Relaxed structures from a DFT study of an adatom of F on free-standing monolayer WSe2 (2H) under 2% biaxial tension

They can include metastable forms and reference structures, such as a clean host or a free molecule. Learned potentials proposed many of the starting structures, and made any amorphous part.

A slab (FSe72W36, charge +2, net moment 1 μB), relaxed in r2SCAN+rVV10:
109
Lattice="20.191 0 0 -10.0955 17.4859 0 0 0 19" pbc="T T F"
Se 6.737 1.943 7.132
Se 10.09 1.944 7.132
Se 0.012 1.972 7.115
Se 3.373 1.95 7.142
Se 13.454 1.95 7.141
Se 16.813 1.971 7.115
Se -1.682 4.863 7.143
Se 1.693 4.866 7.13
Se 5.048 4.858 7.13
Se 8.414 4.861 7.131
Se 11.778 4.857 7.13
Se 15.133 4.867 7.131
Se -3.362 7.772 7.131
Se -0.003 7.773 7.131
Se 3.366 7.775 7.132
Se 6.734 7.766 7.131
Se 10.093 7.767 7.131
Se 13.462 7.775 7.132
Se -5.049 10.684 7.131
Se -1.681 10.69 7.132
Se 1.684 10.683 7.131
Se 5.04 10.674 7.132
Se 8.414 10.68 7.138
Se 11.786 10.673 7.132
Se -6.727 13.602 7.141
Se -3.361 13.598 7.133
Se -0.004 13.599 7.133
Se 3.364 13.602 7.141
Se 6.715 13.57 7.117
Se 10.111 13.571 7.117
Se -8.378 16.511 7.118
Se -5.038 16.514 7.129
Se -1.682 16.518 7.132
Se 1.673 16.513 7.13
Se 5.013 16.512 7.119
Se 8.414 16.517 7.227
W 6.73 -0.001 8.778
W 10.097 0 8.778
W 0.119 0.069 8.776
W 16.709 0.068 8.776
W 1.677 2.93 8.779
W 5.062 2.919 8.778
W 8.413 2.922 8.777
W 11.766 2.918 8.778
W 15.15 2.93 8.779
W 18.508 2.906 8.78
W 0.014 5.833 8.778
W 3.37 5.836 8.778
W 6.727 5.824 8.777
W 10.1 5.826 8.777
W 13.455 5.837 8.778
W 16.813 5.833 8.778
W -5.042 8.742 8.777
W -1.683 8.749 8.777
W 1.679 8.741 8.777
W 5.052 8.735 8.778
W 8.413 8.739 8.778
W 11.775 8.733 8.778
W 6.716 11.645 8.78
W 10.112 11.647 8.779
W -6.728 11.653 8.778
W -3.369 11.653 8.777
W 0.005 11.654 8.777
W 3.363 11.654 8.778
W 8.413 14.441 8.777
W -5.036 14.576 8.778
W -1.683 14.578 8.777
W 1.673 14.574 8.778
W 5.059 14.573 8.78
W 11.767 14.573 8.78
W -6.713 17.48 8.779
W 3.347 17.482 8.78
Se 8.415 16.518 10.119
Se 6.737 1.943 10.424
Se 10.089 1.944 10.423
Se 0.014 1.978 10.441
Se 3.376 1.952 10.417
Se 13.452 1.952 10.418
Se 16.812 1.977 10.442
Se -1.682 4.865 10.414
Se 1.693 4.869 10.427
Se 5.049 4.859 10.425
Se 8.414 4.861 10.423
Se 11.777 4.858 10.425
Se 15.133 4.87 10.426
Se -3.362 7.773 10.424
Se -0.003 7.774 10.424
Se 3.366 7.775 10.423
Se 6.733 7.765 10.424
Se 10.093 7.766 10.424
Se 13.462 7.775 10.423
Se -5.048 10.684 10.424
Se -1.681 10.69 10.422
Se 1.683 10.682 10.424
Se 5.038 10.672 10.425
Se 8.414 10.677 10.42
Se 11.788 10.671 10.425
Se -6.725 13.601 10.417
Se -3.36 13.597 10.422
Se -0.004 13.598 10.422
Se 3.362 13.601 10.417
Se 6.711 13.565 10.44
Se 10.116 13.567 10.44
Se -8.373 16.509 10.438
Se -5.035 16.513 10.428
Se -1.682 16.518 10.423
Se 1.67 16.512 10.428
Se 5.007 16.511 10.438
F 8.417 16.525 11.885

A slab (FSe72W36, charge +1), relaxed in r2SCAN+rVV10:
109
Lattice="20.191 0 0 -10.0955 17.4859 0 0 0 19" pbc="T T F"
Se 3.373 1.947 7.134
Se 6.734 1.945 7.124
Se 10.093 1.945 7.125
Se 13.454 1.947 7.135
Se 0.016 1.972 7.113
Se 16.811 1.972 7.113
Se -1.682 4.86 7.136
Se 1.69 4.869 7.124
Se 5.053 4.859 7.124
Se 8.414 4.857 7.127
Se 11.775 4.859 7.124
Se 15.137 4.868 7.124
Se -3.365 7.774 7.125
Se 0.001 7.774 7.125
Se 3.366 7.772 7.128
Se 6.732 7.768 7.125
Se 10.095 7.768 7.125
Se 13.461 7.771 7.127
Se -5.045 10.685 7.125
Se -1.682 10.686 7.128
Se 1.682 10.685 7.126
Se 5.042 10.674 7.125
Se 8.414 10.678 7.136
Se 11.785 10.674 7.124
Se -6.727 13.599 7.136
Se -3.362 13.599 7.125
Se -0.001 13.599 7.126
Se 3.363 13.599 7.137
Se 6.713 13.572 7.114
Se 10.114 13.572 7.113
Se -8.379 16.513 7.113
Se -5.034 16.515 7.124
Se -1.682 16.515 7.128
Se 1.67 16.515 7.125
Se 5.015 16.513 7.114
Se 8.414 16.515 7.217
W 6.735 0.004 8.77
W 10.093 0.004 8.77
W 0.113 0.065 8.77
W 16.715 0.065 8.77
W 1.685 2.934 8.772
W 5.058 2.92 8.77
W 8.414 2.914 8.77
W 11.769 2.92 8.771
W 15.143 2.934 8.772
W 18.509 2.906 8.773
W 0.009 5.835 8.77
W 3.371 5.83 8.77
W 6.731 5.829 8.77
W 10.096 5.829 8.769
W 13.456 5.83 8.77
W 16.818 5.835 8.77
W -5.046 8.744 8.769
W -1.682 8.742 8.769
W 1.682 8.744 8.77
W 5.05 8.738 8.771
W 8.414 8.732 8.771
W 11.777 8.738 8.77
W 3.365 11.647 8.772
W 6.715 11.646 8.773
W 10.113 11.647 8.772
W 13.462 11.647 8.771
W -3.366 11.658 8.769
W 0.002 11.658 8.77
W 8.414 14.443 8.77
W -5.038 14.576 8.77
W -1.682 14.57 8.77
W 1.674 14.576 8.772
W 5.055 14.576 8.773
W 11.772 14.576 8.773
W -6.712 17.477 8.772
W 3.348 17.477 8.773
Se 8.414 16.515 10.114
Se 3.377 1.949 10.409
Se 6.735 1.946 10.415
Se 10.092 1.946 10.415
Se 13.451 1.949 10.409
Se 0.018 1.98 10.43
Se 16.809 1.98 10.43
Se -1.682 4.863 10.406
Se 1.691 4.872 10.417
Se 5.053 4.859 10.415
Se 8.414 4.857 10.412
Se 11.775 4.86 10.415
Se 15.136 4.872 10.417
Se -3.364 7.775 10.414
Se 0 7.774 10.414
Se 3.366 7.771 10.413
Se 6.731 7.766 10.416
Se 10.096 7.767 10.415
Se 13.461 7.771 10.412
Se -5.044 10.684 10.414
Se -1.682 10.686 10.411
Se 1.68 10.684 10.415
Se 5.04 10.672 10.419
Se 8.414 10.674 10.41
Se 11.788 10.672 10.418
Se -6.725 13.598 10.407
Se -3.362 13.598 10.415
Se -0.002 13.598 10.415
Se 3.361 13.598 10.408
Se 6.709 13.567 10.43
Se 10.119 13.567 10.43
Se -8.371 16.511 10.43
Se -5.031 16.514 10.417
Se -1.682 16.515 10.413
Se 1.667 16.514 10.418
Se 5.008 16.511 10.43
F 8.41 16.511 11.887

A slab (FSe72W36, net moment 1 μB), relaxed in r2SCAN+rVV10:
109
Lattice="20.191 0 0 -10.0955 17.4859 0 0 0 19" pbc="T T F"
Se 0.001 1.94 7.006
Se 3.362 1.943 6.999
Se 6.728 1.943 6.994
Se 10.093 1.943 6.993
Se 13.459 1.944 6.993
Se 16.824 1.951 6.99
Se -1.68 4.854 7.002
Se 1.683 4.856 7.002
Se 5.046 4.857 6.997
Se 8.411 4.858 6.995
Se 11.777 4.859 6.993
Se 15.143 4.861 6.994
Se -3.362 7.771 6.996
Se 0.002 7.77 6.999
Se 3.366 7.771 7
Se 6.729 7.772 6.997
Se 10.094 7.772 6.994
Se 13.462 7.772 6.994
Se -5.045 10.685 6.995
Se -1.68 10.684 6.997
Se 1.685 10.684 6.999
Se 5.049 10.686 7.002
Se 8.411 10.688 6.999
Se 11.783 10.684 6.993
Se -6.729 13.599 6.997
Se -3.363 13.598 6.995
Se 0.002 13.598 6.997
Se 3.368 13.599 7.002
Se 6.733 13.6 7.006
Se 10.1 13.6 6.996
Se -8.411 16.51 6.996
Se -5.045 16.511 6.993
Se -1.683 16.513 6.994
Se 1.679 16.512 6.994
Se 5.04 16.512 6.991
Se 8.415 16.513 7.011
W 6.731 -0.001 8.635
W 10.094 0 8.635
W 13.454 -0.001 8.635
W 16.802 0.014 8.628
W -1.682 2.911 8.646
W 1.681 2.914 8.645
W 5.048 2.914 8.638
W 8.412 2.914 8.636
W 11.776 2.915 8.634
W 15.14 2.92 8.635
W -3.366 5.829 8.639
W 0.002 5.829 8.643
W 3.366 5.827 8.642
W 6.73 5.829 8.639
W 10.095 5.829 8.636
W 13.459 5.83 8.635
W -5.046 8.742 8.637
W -1.681 8.742 8.64
W 1.683 8.742 8.642
W 5.049 8.742 8.642
W 8.413 8.743 8.638
W 11.779 8.743 8.635
W -6.727 11.655 8.637
W -3.363 11.656 8.638
W 0.002 11.656 8.64
W 3.365 11.655 8.643
W 6.729 11.659 8.645
W 10.102 11.654 8.636
W -8.411 14.57 8.641
W -5.044 14.569 8.637
W -1.682 14.57 8.637
W 1.682 14.572 8.639
W 5.051 14.572 8.645
W -6.725 17.481 8.636
W 8.425 14.56 8.652
W -10.08 17.48 8.652
Se 0.001 1.946 10.293
Se 3.368 1.938 10.281
Se 6.731 1.941 10.279
Se 10.094 1.943 10.277
Se 13.457 1.945 10.276
Se 16.818 1.95 10.28
Se -1.684 4.858 10.284
Se 1.684 4.858 10.286
Se 5.049 4.855 10.282
Se 8.413 4.857 10.279
Se 11.777 4.858 10.277
Se 15.14 4.86 10.279
Se -3.365 7.771 10.281
Se 0 7.772 10.285
Se 3.366 7.77 10.284
Se 6.732 7.771 10.282
Se 10.097 7.771 10.278
Se 13.46 7.772 10.278
Se -5.046 10.684 10.28
Se -1.682 10.685 10.281
Se 1.682 10.685 10.285
Se 5.048 10.684 10.286
Se 8.418 10.686 10.281
Se 11.782 10.683 10.279
Se -6.726 13.598 10.281
Se -3.363 13.599 10.28
Se 0 13.6 10.281
Se 3.363 13.6 10.284
Se 6.728 13.598 10.292
Se 10.108 13.584 10.287
Se -8.393 16.511 10.287
Se -5.044 16.512 10.279
Se -1.683 16.514 10.278
Se 1.678 16.515 10.279
Se 5.038 16.517 10.279
Se 8.45 16.492 10.26
F 9.304 16.001 12.01

A slab (FSe72W36, net moment 1 μB), relaxed in r2SCAN+rVV10:
109
Lattice="20.191 0 0 -10.0955 17.4859 0 0 0 19" pbc="T T F"
Se 6.73 1.948 6.996
Se 10.096 1.947 6.997
Se 13.462 1.948 6.996
Se 0 1.951 6.999
Se 3.364 1.954 6.995
Se 16.827 1.954 6.995
Se -1.681 4.867 6.997
Se 1.682 4.867 6.997
Se 5.046 4.864 6.995
Se 8.412 4.862 6.994
Se 11.779 4.862 6.994
Se 15.145 4.864 6.996
Se -3.364 7.781 6.998
Se 0 7.782 6.999
Se 3.364 7.781 6.998
Se 6.727 7.776 6.995
Se 10.096 7.776 6.995
Se 13.465 7.776 6.996
Se -5.048 10.696 7.004
Se -1.682 10.695 7.002
Se 1.683 10.695 7.002
Se 5.049 10.696 7.004
Se 8.407 10.687 6.993
Se 11.784 10.687 6.993
Se -6.731 13.609 7.008
Se -3.366 13.608 7.004
Se 0 13.608 7.003
Se 3.366 13.608 7.004
Se 6.732 13.609 7.008
Se 10.096 13.609 7.013
Se -8.415 16.525 6.998
Se -5.049 16.518 7.001
Se -1.683 16.52 7
Se 1.683 16.52 7
Se 5.05 16.518 7.002
Se 8.416 16.524 6.998
W 0 0.009 8.643
W 3.364 0.014 8.638
W 6.73 0.007 8.641
W 10.096 0.006 8.641
W 13.461 0.007 8.641
W 16.828 0.014 8.639
W -1.683 2.925 8.639
W 1.683 2.925 8.639
W 5.048 2.922 8.637
W 8.413 2.92 8.637
W 11.779 2.92 8.637
W 15.144 2.922 8.638
W -3.364 5.837 8.639
W 0 5.838 8.64
W 3.365 5.837 8.639
W 6.73 5.833 8.637
W 10.096 5.833 8.636
W 13.462 5.834 8.637
W -5.048 8.749 8.641
W 5.048 8.749 8.641
W 8.41 8.744 8.637
W 11.782 8.744 8.637
W -1.682 8.752 8.642
W 1.683 8.752 8.642
W 10.096 11.637 8.631
W -6.732 11.666 8.648
W -3.364 11.665 8.645
W 0 11.665 8.645
W 3.364 11.665 8.645
W 6.733 11.666 8.648
W -5.048 14.576 8.647
W -1.683 14.579 8.645
W 1.683 14.579 8.645
W 5.049 14.576 8.647
W -8.409 14.594 8.655
W 8.41 14.594 8.655
Se 0 1.955 10.283
Se 3.366 1.955 10.281
Se 6.73 1.951 10.28
Se 10.096 1.95 10.28
Se 13.461 1.951 10.281
Se 16.826 1.955 10.282
Se -1.682 4.867 10.282
Se 1.683 4.867 10.282
Se 5.048 4.864 10.28
Se 8.413 4.863 10.279
Se 11.778 4.863 10.279
Se 15.144 4.864 10.28
Se -3.365 7.778 10.283
Se 0 7.779 10.284
Se 3.365 7.778 10.283
Se 6.729 7.773 10.281
Se 10.096 7.774 10.278
Se 13.462 7.773 10.281
Se -5.047 10.691 10.286
Se -1.682 10.692 10.287
Se 1.682 10.692 10.287
Se 5.047 10.69 10.286
Se 8.411 10.682 10.282
Se 11.78 10.682 10.282
Se -6.727 13.606 10.295
Se -3.363 13.608 10.289
Se 0 13.608 10.287
Se 3.364 13.607 10.289
Se 6.727 13.606 10.294
Se 10.096 13.65 10.262
Se -8.405 16.54 10.289
Se -5.05 16.526 10.284
Se -1.683 16.523 10.285
Se 1.683 16.523 10.285
Se 5.051 16.526 10.284
Se 8.407 16.539 10.29
F 10.093 14.642 12.007

A slab (FSe72W36, charge +1), relaxed in HSE06:
109
Lattice="20.1177 0 0 -10.0589 17.4225 0 0 0 19" pbc="T T F"
Se 3.36 1.94 7.142
Se 6.709 1.938 7.13
Se 10.056 1.938 7.13
Se 13.405 1.939 7.142
Se 0.017 1.964 7.122
Se 16.748 1.964 7.122
Se -1.677 4.84 7.144
Se 5.033 4.841 7.13
Se 8.382 4.839 7.132
Se 11.732 4.841 7.13
Se 1.683 4.852 7.13
Se 15.082 4.851 7.13
Se -3.353 7.745 7.131
Se 0 7.745 7.131
Se 3.353 7.743 7.133
Se 6.706 7.739 7.13
Se 10.058 7.739 7.13
Se 13.412 7.743 7.133
Se -5.028 10.646 7.131
Se -1.677 10.647 7.134
Se 1.675 10.646 7.131
Se 5.022 10.635 7.13
Se 8.382 10.638 7.142
Se 11.743 10.635 7.13
Se -3.351 13.549 7.131
Se -0.002 13.549 7.131
Se 6.689 13.521 7.122
Se 10.075 13.521 7.122
Se -6.705 13.55 7.144
Se 3.352 13.55 7.144
Se -8.349 16.454 7.122
Se -5.015 16.454 7.13
Se -1.676 16.454 7.133
Se 1.662 16.454 7.13
Se 4.996 16.454 7.122
Se 8.383 16.454 7.24
W 6.71 0.003 8.772
W 10.055 0.003 8.772
W 0.115 0.066 8.779
W 16.65 0.066 8.779
W 1.678 2.925 8.776
W 5.039 2.909 8.773
W 8.382 2.903 8.771
W 11.726 2.909 8.773
W 15.087 2.925 8.776
W 18.441 2.893 8.778
W 0.009 5.814 8.774
W 3.358 5.808 8.772
W 6.706 5.807 8.771
W 10.059 5.807 8.771
W 13.407 5.808 8.772
W 16.756 5.814 8.774
W -5.028 8.712 8.772
W -1.677 8.709 8.772
W 1.675 8.712 8.772
W 5.031 8.706 8.772
W 8.382 8.7 8.773
W 11.734 8.706 8.772
W -3.354 11.615 8.772
W 0.001 11.615 8.772
W 3.352 11.604 8.774
W 6.688 11.603 8.776
W 10.077 11.603 8.776
W 13.413 11.604 8.774
W 8.382 14.386 8.779
W -5.02 14.523 8.774
W -1.677 14.516 8.772
W 1.667 14.523 8.773
W 5.039 14.524 8.778
W 11.726 14.524 8.778
W -6.686 17.412 8.776
W 3.333 17.412 8.776
Se 8.382 16.454 10.125
Se 3.365 1.942 10.408
Se 6.71 1.938 10.414
Se 10.054 1.938 10.414
Se 13.4 1.942 10.408
Se 0.021 1.977 10.433
Se 16.744 1.977 10.433
Se -1.677 4.845 10.406
Se 5.034 4.842 10.414
Se 8.382 4.839 10.41
Se 11.731 4.842 10.414
Se 1.685 4.856 10.418
Se 15.08 4.856 10.418
Se -3.353 7.747 10.414
Se 0 7.747 10.414
Se 3.353 7.743 10.411
Se 6.706 7.738 10.414
Se 10.059 7.738 10.414
Se 13.412 7.743 10.411
Se -5.026 10.645 10.414
Se -1.677 10.647 10.41
Se 1.673 10.645 10.414
Se 5.019 10.631 10.418
Se 8.382 10.633 10.408
Se 11.746 10.631 10.418
Se -6.701 13.548 10.406
Se -3.35 13.549 10.414
Se -0.003 13.549 10.414
Se 3.348 13.548 10.406
Se 6.68 13.511 10.433
Se 10.084 13.512 10.433
Se -8.336 16.452 10.433
Se -5.011 16.453 10.418
Se -1.676 16.454 10.411
Se 1.658 16.453 10.418
Se 4.983 16.452 10.433
F 8.381 16.453 11.878

A slab (FSe72W36, net moment 1 μB), relaxed in HSE06:
109
Lattice="20.1177 0 0 -10.0589 17.4225 0 0 0 19" pbc="T T F"
Se 0.002 1.932 6.993
Se 3.351 1.936 6.987
Se 6.706 1.936 6.981
Se 10.058 1.935 6.979
Se 13.412 1.936 6.981
Se 16.764 1.943 6.98
Se -1.673 4.835 6.99
Se 1.678 4.838 6.988
Se 5.029 4.839 6.984
Se 8.382 4.84 6.981
Se 11.735 4.841 6.979
Se 15.089 4.843 6.981
Se -3.35 7.742 6.983
Se 0.003 7.741 6.986
Se 3.354 7.742 6.987
Se 6.706 7.743 6.984
Se 10.058 7.744 6.981
Se 13.414 7.744 6.981
Se -5.026 10.646 6.982
Se -1.673 10.645 6.984
Se 1.679 10.646 6.986
Se 5.031 10.646 6.988
Se 8.381 10.648 6.987
Se 11.74 10.645 6.981
Se -6.705 13.55 6.985
Se -3.35 13.548 6.981
Se 0.003 13.548 6.983
Se 6.71 13.55 6.994
Se 10.063 13.549 6.985
Se 3.358 13.55 6.99
Se -8.38 16.451 6.985
Se -5.026 16.451 6.981
Se -1.676 16.452 6.98
Se 1.674 16.452 6.981
Se 5.023 16.452 6.98
Se 8.385 16.452 7.01
W 0.021 -0.001 8.64
W 6.708 -0.001 8.619
W 10.058 0 8.619
W 13.406 -0.001 8.62
W 16.739 0.015 8.617
W -1.675 2.899 8.63
W 1.676 2.904 8.629
W 5.031 2.903 8.622
W 8.383 2.903 8.619
W 11.734 2.905 8.618
W 15.087 2.91 8.62
W -3.353 5.808 8.622
W 0.003 5.807 8.626
W 3.355 5.806 8.625
W 6.707 5.807 8.622
W 10.059 5.807 8.619
W 13.412 5.809 8.619
W -5.027 8.711 8.62
W -1.674 8.71 8.623
W 1.678 8.71 8.625
W 5.031 8.71 8.625
W 8.383 8.71 8.622
W 11.737 8.71 8.619
W -6.703 11.612 8.621
W -3.35 11.614 8.621
W 0.002 11.614 8.623
W 3.354 11.612 8.626
W 6.705 11.615 8.629
W 10.067 11.612 8.622
W -8.38 14.517 8.627
W -5.025 14.517 8.621
W -1.674 14.517 8.62
W 1.676 14.519 8.623
W 5.034 14.52 8.63
W 8.394 14.5 8.64
W -6.7 17.417 8.621
Se 8.416 16.436 10.239
Se 0.003 1.942 10.274
Se 3.357 1.933 10.262
Se 6.708 1.934 10.258
Se 10.059 1.936 10.257
Se 13.408 1.938 10.256
Se 16.757 1.946 10.263
Se -1.677 4.841 10.263
Se 1.679 4.841 10.266
Se 5.032 4.838 10.262
Se 8.384 4.838 10.258
Se 11.735 4.84 10.257
Se 15.085 4.844 10.26
Se -3.352 7.743 10.261
Se 0.001 7.743 10.264
Se 3.355 7.742 10.263
Se 6.708 7.741 10.262
Se 10.061 7.742 10.259
Se 13.413 7.743 10.258
Se -5.026 10.646 10.259
Se -1.675 10.646 10.26
Se 1.677 10.646 10.264
Se 5.029 10.644 10.266
Se 8.388 10.644 10.262
Se 11.741 10.643 10.26
Se -6.7 13.548 10.261
Se -3.35 13.549 10.259
Se 6.702 13.544 10.274
Se 10.074 13.533 10.272
Se 0.001 13.55 10.261
Se 3.352 13.551 10.263
Se -8.36 16.451 10.271
Se -5.023 16.452 10.26
Se -1.675 16.454 10.258
Se 1.672 16.455 10.26
Se 5.017 16.457 10.263
F 9.184 16.005 12.021

A slab (FSe72W36, charge -1), relaxed in r2SCAN+rVV10:
109
Lattice="20.191 0 0 -10.0955 17.4859 0 0 0 19" pbc="T T F"
Se 0 1.937 7.031
Se 3.359 1.945 7.021
Se 6.728 1.941 7.025
Se 10.096 1.94 7.027
Se 13.463 1.941 7.025
Se 16.832 1.946 7.021
Se -1.679 4.856 7.03
Se 1.68 4.856 7.03
Se 5.045 4.858 7.027
Se 8.411 4.858 7.027
Se 11.78 4.858 7.026
Se 15.146 4.858 7.027
Se -3.363 7.772 7.031
Se 0.001 7.772 7.033
Se 3.364 7.772 7.031
Se 6.728 7.773 7.027
Se 10.096 7.774 7.025
Se 13.464 7.773 7.027
Se -5.046 10.688 7.03
Se -1.682 10.685 7.033
Se 1.683 10.685 7.033
Se 5.047 10.688 7.031
Se 8.407 10.69 7.021
Se 11.785 10.689 7.021
Se -6.735 13.602 7.031
Se -3.367 13.598 7.031
Se 0 13.598 7.031
Se 3.368 13.597 7.031
Se 6.736 13.602 7.031
Se 10.096 13.61 7.02
Se -8.422 16.509 7.022
Se -5.048 16.507 7.021
Se -1.683 16.511 7.027
Se 1.683 16.511 7.027
Se 5.049 16.507 7.021
Se 8.422 16.509 7.021
W -1.68 2.912 8.669
W 1.68 2.912 8.669
W 5.044 2.912 8.665
W 8.412 2.913 8.666
W 11.78 2.913 8.666
W 15.147 2.912 8.664
W -3.363 5.828 8.671
W 0 5.829 8.673
W 3.363 5.828 8.671
W 6.728 5.83 8.668
W 10.096 5.83 8.666
W 13.463 5.83 8.668
W -5.047 8.744 8.671
W -1.682 8.743 8.674
W 1.682 8.743 8.674
W 5.047 8.744 8.671
W 8.412 8.747 8.664
W 11.779 8.747 8.664
W -6.73 11.66 8.67
W -3.364 11.656 8.673
W 0 11.656 8.674
W 3.365 11.657 8.673
W 6.731 11.66 8.67
W 10.096 11.668 8.651
W -5.051 14.57 8.67
W -1.684 14.569 8.671
W 1.684 14.57 8.671
W 5.051 14.57 8.67
W 8.426 14.577 8.677
W 11.766 14.577 8.677
W -6.739 17.48 8.653
W -3.368 17.482 8.665
W 0 17.483 8.668
W 3.369 17.483 8.664
W 6.74 17.48 8.652
W 10.095 17.473 8.677
Se 0 1.933 10.314
Se 3.36 1.929 10.305
Se 6.726 1.94 10.305
Se 10.096 1.942 10.307
Se 13.465 1.94 10.305
Se 16.832 1.929 10.304
Se -1.682 4.853 10.313
Se 1.682 4.853 10.313
Se 5.047 4.853 10.309
Se 8.413 4.857 10.307
Se 11.779 4.857 10.307
Se 15.145 4.853 10.309
Se -3.366 7.77 10.313
Se 0 7.77 10.316
Se 3.367 7.77 10.313
Se 6.733 7.774 10.31
Se 10.096 7.776 10.305
Se 13.458 7.774 10.309
Se -5.051 10.688 10.313
Se -1.683 10.686 10.316
Se 1.684 10.686 10.316
Se 5.052 10.688 10.313
Se 8.423 10.698 10.304
Se 11.769 10.698 10.304
Se -6.739 13.604 10.314
Se -3.369 13.601 10.313
Se 0 13.601 10.313
Se 3.37 13.601 10.313
Se 6.74 13.605 10.314
Se 10.096 13.617 10.332
Se -8.426 16.506 10.33
Se -5.062 16.516 10.305
Se -1.686 16.515 10.309
Se 1.687 16.515 10.309
Se 5.063 16.516 10.304
Se 8.427 16.506 10.331
F 10.091 15.529 11.98

A slab (FSe72W36, charge -1), relaxed in r2SCAN+rVV10:
109
Lattice="20.191 0 0 -10.0955 17.4859 0 0 0 19" pbc="T T F"
Se 0.001 1.943 6.92
Se 3.36 1.939 6.944
Se 6.73 1.94 6.948
Se 13.462 1.939 6.946
Se 16.832 1.939 6.943
Se -1.68 4.858 6.942
Se 1.681 4.856 6.944
Se 5.046 4.857 6.948
Se 15.146 4.858 6.946
Se 0 7.774 6.949
Se 8.41 10.687 6.947
Se 11.779 10.687 6.947
Se -6.728 13.601 6.943
Se -3.362 13.599 6.949
Se 3.363 13.598 6.95
Se 6.73 13.601 6.945
Se 10.096 13.606 6.944
Se -8.411 16.513 6.921
Se -5.048 16.512 6.945
Se 5.049 16.511 6.944
Se 8.411 16.513 6.921
Se 10.096 1.94 6.951
Se 8.412 4.856 6.952
Se 11.779 4.856 6.951
Se -3.363 7.772 6.95
Se 3.364 7.771 6.952
Se 6.728 7.772 6.952
Se 10.095 7.772 6.951
Se 13.463 7.773 6.951
Se -5.046 10.687 6.951
Se -1.681 10.686 6.953
Se 1.682 10.686 6.953
Se 5.046 10.686 6.952
Se 0.001 13.599 6.953
Se -1.682 16.512 6.952
Se 1.684 16.512 6.952
W 0 0 8.565
W -1.662 2.91 8.577
W 1.664 2.908 8.578
W 5.045 2.912 8.584
W 8.412 2.911 8.591
W 11.781 2.911 8.591
W 15.147 2.912 8.582
W -3.361 5.826 8.588
W 0 5.829 8.585
W 3.362 5.825 8.589
W 6.728 5.827 8.592
W 10.096 5.828 8.592
W 13.464 5.828 8.59
W -5.046 8.744 8.592
W -1.681 8.743 8.592
W 1.682 8.742 8.593
W 5.046 8.743 8.593
W 8.412 8.745 8.592
W 11.779 8.745 8.591
W -6.731 11.661 8.589
W -3.364 11.658 8.593
W 0 11.657 8.595
W 3.364 11.658 8.594
W 6.731 11.661 8.59
W 10.095 11.66 8.583
W -8.406 14.59 8.578
W -5.047 14.57 8.586
W -1.682 14.57 8.594
W 1.683 14.57 8.594
W 5.047 14.571 8.587
W 8.408 14.591 8.58
W -6.744 17.472 8.579
W -3.369 17.484 8.59
W 0.001 17.483 8.593
W 3.37 17.484 8.589
W 6.744 17.471 8.578
Se 0 1.905 10.241
Se 3.35 1.934 10.219
Se 6.723 1.94 10.23
Se 10.097 1.941 10.233
Se 13.47 1.941 10.229
Se 16.842 1.935 10.217
Se -1.675 4.844 10.227
Se 1.675 4.844 10.227
Se 5.043 4.851 10.23
Se 8.411 4.855 10.232
Se 11.781 4.855 10.232
Se 15.149 4.851 10.228
Se -3.363 7.767 10.232
Se 0 7.767 10.232
Se 3.363 7.767 10.233
Se 6.729 7.771 10.234
Se 10.096 7.773 10.232
Se 13.462 7.772 10.232
Se -5.05 10.689 10.233
Se -1.683 10.685 10.235
Se 1.683 10.685 10.236
Se 5.05 10.689 10.234
Se 8.415 10.693 10.23
Se 11.776 10.693 10.229
Se -6.737 13.612 10.228
Se -3.368 13.602 10.233
Se 0.001 13.6 10.236
Se 3.369 13.602 10.234
Se 6.738 13.612 10.228
Se 10.097 13.617 10.218
Se -8.445 16.532 10.24
Se -5.062 16.513 10.228
Se -1.686 16.514 10.234
Se 1.688 16.514 10.233
Se 5.063 16.514 10.227
Se 8.445 16.534 10.239
F 0.021 0.018 12.08
